* Ge2Sn [P-3m1, #164], neutral germanium vacancy defect (next to 3 Ge and 1 Sn), 24-atom supercell, Sn-rich conditions: DFT (PBEsol) (remark: doubtful: it includes the strain energy of another functional's geometry) formation energy 0.84 eV
* Cd2VAsO7 [Cm, #8], neutral oxygen vacancy defect (site 3 of 5), 33-atom cell, chemical potentials of the pure elements: DFT-LDA formation energy 4.64 eV
* TiTaNbN3 [Pmm2, #25], neutral tantalum vacancy defect, 24-atom cell, chemical potentials of the pure elements: DFT (PBEsol) formation energy 3.00 eV
* B2NP [R3m, #160], neutral boron vacancy defect (next to 3 N and 1 P), 28-atom cell, chemical potentials of the pure elements: PET-OMat-S (machine-learned potential) formation energy 1.18 eV
* Cd2HgS3 [P3m1, #156], neutral sulfur vacancy defect (next to 4 Cd), 24-atom supercell under -1% (0001) biaxial strain ({111} of the parent cubic lattice), pure-element chemical potentials: DFT (PBE) formation energy 2.67 eV
* CoNi3Si8 [Pmmm, #47], neutral cobalt antisite on the silicon site (next to 2 Co, 2 Ni and 6 Si), 24-atom cell, chemical potentials of the pure elements: DFT (PBE) formation energy 0.78 eV
* Ga3P2As [I-4m2], neutral Ga vacancy (next to 4 P), 30-atom cell, from the pure elements: PET-OMat-S (machine-learned potential) formation energy 4.04 eV
* CoNi2Si6 [Immm, #71], neutral silicon vacancy defect (next to 2 Co and 2 Ni), 36-atom cell, chemical potentials of the pure elements: PET-OMat-S (machine-learned potential) formation energy 1.71 eV
* Y3Sc2InN6 [P2/m, #10], neutral scandium vacancy defect, 24-atom cell, chemical potentials of the pure elements: PET-OMat-S (machine-learned potential) formation energy 8.55 eV
* InLiO [Cmmm, #65], neutral indium vacancy defect, biaxially strained by -0.8% in the (110) plane (ordered-cell indices), supercell of 24 atoms, chemical potentials of the pure elements: DFT-LDA formation energy 0.87 eV
* NbWTe4 [P-6m2, #187], neutral niobium self-interstitial, 24-atom cell, chemical potentials of the pure elements: DFT-LDA (remark: doubtful: it includes the strain energy of another functional's geometry) formation energy 1.09 eV
* Ta2Mo2AsP3 [Cm, #8], neutral molybdenum vacancy defect (site 1 of 2), 24-atom cell, chemical potentials of the pure elements: r2SCAN meta-GGA formation energy 2.41 eV